First-principles data

gas-phase ligand exchange between In(CH₃)₃ and BBr₃ to form In(CH₃)₂Br and BBr₂CH₃ was studied in ωB97X-D3(BJ), where its entropy of reaction at 298 K and 1 bar equals 1.5 J/(mol K) and its reaction zero-point energy change ΔE_ZPE equals 6.4 kJ/mol.
An In atom (bonded to 6 O; 3.56 Å from the defect) at an O vacancy holding one H (charge -1; as H on metal; the missing O was bonded to 1 Ga and 2 Zn; nearest metals Zn at 1.4 Å, Ga at 1.8 Å, Zn at 2.0 Å, Zn at 3.4 Å and In at 3.6 Å) in amorphous 1:1:4 indium-gallium-zinc oxide was studied in r²SCAN (remark: such values missed their lab check, which had only other elements; a learned potential made the glass; it may ionize in a larger cell; metals trap two of the electrons, and in HSE06 such forms are almost never as stable as charge +1), where its ¹¹⁵In quadrupolar coupling constant C_Q equals -120 MHz and its EFG tensor asymmetry equals 0.59.
A neutral Al atom on Ga's site in bare GaP (001) slab with a mixed-dimer 2×4 reconstruction (cell cross-section 2.36 nm² parallel to the surface) was studied in HSE06-D3(BJ)//r²SCAN+rVV10 (remark: r2SCAN+rVV10 missed its lab check), where its surface segregation energy from the 6th atomic layer, negative if favorable equals 0.54 eV, its segregation energy from the sixth atomic layer to the second atomic layer (a fourfold site next to one cation) (negative if favourable) equals 0.08 eV, its segregation energy from the sixth atomic layer to the second atomic layer (a fourfold site next to two cations) (negative if favourable) equals 0.40 eV, its segregation energy from the sixth atomic layer to the second atomic layer (a threefold site next to one cation) (negative if favourable) equals 0.45 eV and its ΔE(6→4), negative when favorable equals -0.05 eV.
Within HISS, V_Si near the polar-face nitrided SiO₂–4H-SiC interface (3.2 Å into the 4H-SiC from interface 1, the Si face, (0001), of 4H-SiC against nitrided SiO2, at a site bonded to 4 C) (remark: one site in one model; the defect moves or rebonds away from this site; a broken-symmetry spin state; the same calculation in HSE06 missed its lab check) is found to have a Hubbard U of the defect level, U_eff, with q = -1 as the middle charge state of 0.38 eV.
An O atom (bonded to 4 In; 2.96 Å from the defect) at an O vacancy (charge +2; the missing O was bonded to 3 In; nearest metals In at 2.0 Å, In at 2.1 Å, In at 2.2 Å, In at 3.4 Å and In at 3.6 Å) in amorphous In2O3 was studied in HSE06 on r²SCAN geometries (remark: such values missed their lab check; a learned potential made the glass), where its ¹⁷O quadrupole coupling C_Q (eQV_zz/h) equals -4.05 MHz.
One impact of a neutral 50 eV Ar atom on rearranged form of amorphous Al2O3 with F (incident along the normal, on a line that passes 0.41 Å from Al 1.6 Å below the top and 1.94 Å from O 0.8 Å below the top, slab at 0 K, at the moment of the greatest force on the projectile) was studied in RPBE on r²SCAN geometries (remark: not checked against measurements; one trajectory, not a mean; a learned potential made the glass), where its potential energy V (zero for the slab at rest with the projectile far away) equals 26.20 eV.
Within ωB97M-V//ωB97X-D3(BJ), the gas-phase dissociative ionization e⁻ + GeH3(SMe) → GeH3 + SMe⁺ (rearranged) + 2 e⁻ (remark: not checked against measurements) is found to have a thermochemical threshold Eth(0 K) of 10.98 eV.
TiI₄* → TiI₃* + I* on Ti-precovered, Al-terminated Al₃Ti(110) (17.9 Ti/nm²) (1.4 nm² of surface per periodic cell) was studied in harmonic transition-state theory on r²SCAN+rVV10//rev-vdW-DF2 (remark: the same calculation in rev-vdW-DF2 missed its lab check on clean surfaces' barriers; may include the slab's own magnetism; the program warned about an electronic state; may be too fast, as any rise to the separated fragments isn't counted), where its base-10 logarithm of the reactive sticking coefficient at 300 °C equals 0.0.
AlAs (F-43m) with Ge replacing 3.12% of the As atoms (6.8×10²⁰ cm⁻³) (periodically repeated neutral dopants, lattice constants fixed at the undoped r2SCAN values, no SOC) was studied in LAK on r²SCAN geometries (remark: not checked against measurements), where its mean energy of the majority-spin Ge p level in the valence band (above the valence band edge) equals -0.37 eV, its bottom of the majority-spin Ge p level in the valence band (above the valence band edge) equals -0.56 eV, its top of the majority-spin Ge p level in the valence band (above the valence band edge) equals -0.17 eV, its filling of the majority-spin Ge p level in the valence band equals 99 % and its share on Ge of the majority-spin Ge p level in the valence band equals 27 %.
Within r²SCAN molecular dynamics, one impact of a neutral 35 eV Ar atom on amorphous Si₃N₄ bearing fluorine and NH in a rearranged geometry (normal incidence, aimed at a point 0.1 Å from the middle of the widest gap between the top atoms, trajectory passing 0.24 Å from H 1.7 Å below the top and 0.37 Å from N 2.5 Å below the top, slab at 0 K, depth measured down from the host's highest atom, negative above it) (remark: one trajectory, not a mean; a learned potential made the glass) is found to have a kinetic energy of the substrate at t = 267.6 fs of 5.11 eV.
Within RPBE, a Si dangling bond (backed by three Si, a model of the Pb1 centre) near the interface of SiO₂ on (001)-oriented Si (0.6 Å into the Si from interface 2, total charge 0, reaction: Si-H + H2S → Si-SH + H2) (remark: one path at one site in one model; not checked against measurements) is found to have a TS energy vs. isolated neutral passivated site + H₂S(g) of 3.20 eV and an EFS relative to isolated neutral passivated site + H₂S(g) of 1.45 eV.
N-on-O substitution close to the Al₂O₃/GaN(0001) heterointerface (interface 1: amorphous Al₂O₃ on the (0001) Ga-terminated face of GaN, site 1.1 Å into the Al₂O₃, bonded to 2 Al + 1 Ga) was studied in HISS (remark: one site in one model; the same calculation in HSE06 missed its lab check), where its 0/-1 trap level above the GaN valence band edge equals 2.15 eV.
Within HSE06 on r²SCAN+rVV10 geometries, zinc blende GaN with Li on 2.08% of the cation sites and Si on 4.17% of the cation sites (stress-free, one quasi-random Ga45Si2LiN48 cell) (remark: not checked against measurements) is found to have a ΔE relative to wurtzite of 27.4 meV per formula unit.
Within r²SCAN, the (V_O + H) complex near the interface of a HfO₂/SiO₂ stack on a Si(001) substrate (d = 0.1 Å from interface 1 (upper Si(001)/a-SiO₂ interface) into amorphous SiO₂) (remark: one site in one model; a metastable level in HSE06; the same calculation in HSE06 missed its lab check) is found to have a (+1/0) charge transition level above the Si VBM of 0.63 eV and a (0/-1) charge transition level above the Si VBM of 0.54 eV.
A titanium–tin defect pair (Ti_Hf–Sn_Hf) in m-HfO₂ (charge +1, spin 1/2, about C1 symmetry, nucleus: Ti with 7 O at 1.89 to 2.24 Å, part of the defect, 2.06 Å from the atom with the most spin) was studied in r²SCAN on HSE06 geometries (remark: transition-metal guests' couplings missed their lab check; much of the isotropic part may be the PAW potential's error; the orbital term is left out, and may be large; in a test radical the isotropic part was over 25% off the all-electron value), where its ⁴⁷Ti isotropic hyperfine coupling constant equals 5.18 MHz.
HMe-amd adsorbed on Al/Cu-terminated θ-CuAl2(101) (HMe-amd: N,N'-dimethylacetamidine) was studied in optB88-vdW//rev-vdW-DF2 (remark: the same calculation in rev-vdW-DF2 missed its lab check on binding energies), where its harmonic ΔG_ads at 200 °C, 10 Pa equals -0.16 eV, its harmonic ΔG_ads at 300 °C, 10 Pa equals 0.12 eV and its harmonic ΔG_ads at 400 °C, 10 Pa equals 0.39 eV.
Within LAK on r²SCAN geometries, an O atom (bonded to 2 Ga and 1 Zn at 1.81 to 1.94 Å) in amorphous 1:3:2 indium-gallium-zinc oxide (defect-free, melt-quenched sample 8) (remark: such values missed their lab check; a learned potential made the glass) is found to have a ¹⁷O quadrupole coupling C_Q (eQV_zz/h) of 5.26 MHz.
Within harmonic transition-state theory on RPBE//rev-vdW-DF2, the reaction N2O* → NO* + N* on Rh(111) precovered with 2.5 Me-amd per nm² (1.57 nm² cell, Me-amd: N,N'-dimethylacetamidinate) is found to have a log10 kb (s⁻¹ per site, unit coverages) at 300 °C of -4.9 and a log10 of the reactive uptake coefficient at 300 °C, excluding site blocking by the layer of -8.5.
Silver replacing silicon in β-SiC (3C polytype, charge +1, spin 1, about C3v symmetry, nucleus: C with 3 Si at 1.88 Å and 1 Ag at 2.13 Å, 3.45 Å from the atom with the most spin) was studied in r²SCAN on HSE06 geometries (remark: in a test radical the isotropic part was over 25% off the all-electron value), where its carbon-13 contact hyperfine coupling equals -0.36 MHz and its axial component b of the carbon-13 hyperfine tensor (A∥ = a + 2b) equals -2.08 MHz.
free-standing defect-free H-phase MoS₂ monolayer with one Ta adatom, at 2% biaxial tensile strain was studied in RPBE on r²SCAN+rVV10 geometries (remark: not checked against measurements; a lower state that displaces an atom of the sheet isn't counted), where its trans-sheet penetration energy barrier measured from the deepest adsorption or binding site equals 1.86 eV.
Vanadium replacing titanium in anatase TiO₂ (I4₁/amd) (charge -1, spin 1, about C2v symmetry, nucleus: Ti with 6 O at 1.88 to 1.99 Å, 3.75 Å from the atom with the most spin, mean of 2 alike) was studied in r²SCAN on HSE06 geometries, where its local spin population from Voronoi analysis equals 0.030 electrons.
Within ωB97X-D3(BJ), gaseous AlCl2(hmds)⁺ (doublet, cation of: (bis(trimethylsilyl)amido)dichloroaluminium) is found to have a q_Hirshfeld(Al) of 0.55 e, a Hirshfeld charge q(Cl) per atom of -0.13 e, a Hirshfeld charge on the bis(trimethylsilyl)amido ligand of 0.70 e, a Hirshfeld ρs(Al) of 0.04, a Hirshfeld spin population per Cl atom of 0.02 and a Hirshfeld spin population on the bis(trimethylsilyl)amido ligand of 0.93.
Within r²SCAN, intermetallic TiAl (P4/mmm) (L1_0, shear on (001) along [100] with the remaining stress components relaxed to zero) (remark: this method missed its lab check; run without spin, though a magnetic state lies lower at the highest stress; in r2SCAN an instability sets in before the peak) is found to have a theoretical shear strength at the first true-stress peak of 18.0 GPa and a ratio of ideal shear strength to shear modulus of 0.145.
Within BEEF-vdW on rescaled rev-vdW-DF2 geometries, B out-diffusion at the Mo(111) surface (θ_B = 1.9 nm⁻², IS: lowest subsurface minimum at depth ≤ 2.15 Å, FS: lowest on-surface minimum) (remark: not checked against measurements; a host atom moved far off its site; a whole plane shifted sideways, so it may depend on the slab's size) is found to have a ZPE-uncorrected overall barrier of 1.43 eV.